DFT-LDA predicts that Pca2₁ HfO₂ with 6.25% Sc on cation sites and 3.12% H on anion sites (stress-free, one quasi-random Hf30Sc2O62H2 cell, single domain, axis 1 the long one and 3 along the polarization as counted from fluorite) (remark: not checked against measurements) has a piezoelectric coefficient e33 of -1.34 C/m², a piezoelectric coefficient e31 of -1.18 C/m², a piezoelectric coefficient e32 of -1.32 C/m², a piezoelectric coefficient e15 of -0.16 C/m² and a piezoelectric coefficient e24 of 0.62 C/m². r²SCAN predicts that Pca2₁ Hf₀.₂₅Zr₀.₇₅O₂ with 3.12% Mg on cation sites, compensated by vacancies on 1.56% of O sites (stress-free, one quasi-random Zr24Hf7MgO63 cell, single domain, axis 1 the long one and 3 along the polarization as counted from fluorite) (remark: not checked against measurements) has a piezoelectric coefficient e33 of -1.28 C/m², a piezoelectric coefficient e31 of -1.78 C/m², a piezoelectric coefficient e32 of -1.73 C/m², a piezoelectric coefficient e15 of -0.29 C/m² and a piezoelectric coefficient e24 of 0.68 C/m². r²SCAN gives wurtzite GaN with Cr on 4.17% of the cation sites (stress-free, one quasi-random Ga46Cr2N48 cell, single domain) (remark: not checked against measurements; the gap is narrow, which makes responses unsure) a piezoelectric coefficient e33 of 0.80 C/m², a piezoelectric coefficient e31 of -0.40 C/m², a piezoelectric coefficient e15 of -0.21 C/m² and a piezoelectric modulus e31,f of a laterally clamped film of -0.61 C/m². GGA-PBEsol predicts that wurtzite GaN with Ca on 8.33% of the cation sites and Ti on 8.33% of the cation sites ((0001) film at 0% biaxial strain, one quasi-random Ga40Ca4Ti4N48 cell, single domain) (remark: not checked against measurements) has a piezoelectric coefficient e33 of 1.15 C/m², a piezoelectric coefficient e31 of -0.33 C/m², a piezoelectric coefficient e15 of -0.28 C/m² and a piezoelectric modulus e31,f of a laterally clamped film of -0.74 C/m².